Calculated properties

r2SCAN+D3(BJ) predicts that C2P2O6S2 (C2/c) (at 6 gigapascals) has a volume of 12.5 Å³ per atom.